Simulation summary

1. cubic Mo (Im-3m, #229), F interstitial at the 1/2⟨111⟩ screw dislocation, b = 1/2⟨111⟩, ξ ∥ ⟨111⟩, defect repeated periodically every 8.1 Å along the line: DFT-PBEsol distance between F and its closest neighboring atom at the core 2.16 Å, Löwdin atomic charge of F at the dislocation core -0.37 e, lowest-energy site to core center distance 1.5 Å, excess Voronoi volume of its most stable site in the clean dislocation core 2.8 %